r²SCAN run on orthorhombic CuGeZr (Pnma), face: (2 1 0), rich: Ge finished: surface formation energy of the most stable termination of the (210) facet at the upper limit of the germanium chemical potential = 1.36 J/m², work function of the energetically preferred (210) termination in the germanium-rich limit = 4.74 eV